Compound & Case & Theory & Remark & Arrhenius activation energy of the reaction from the adsorbed state (250 °C) [eV] & Log10 of the rate constant of the reaction from the adsorbed state in s⁻¹ (250 °C) & Log10 of the reverse rate constant in s⁻¹ (250 °C) & Log10 of the forward rate per site in s⁻¹, ignoring the reverse reaction (250 °C) \\
\hline
amorphous SiO2 with 4.1 OH per nm², carrying the product of O-H* + Ru(dmpd)2 → O-Ru(dmpd)* + Hdmpd & reaction Ru(dmpd)* + H2 → RuH* + Hdmpd, at a gas pressure of 10 Pa, in a 1.45 nm² simulation cell & transition-state theory on HSE06-D3(BJ)//r²SCAN+rVV10 & not checked against measurements; a spin crossing wasn't calculated; one patch of a glass that a learned potential made; the precursor's own reaction is doubtful; the slab has a lower form & 0.37 & 9.6 & 11.9 & 3.9 \\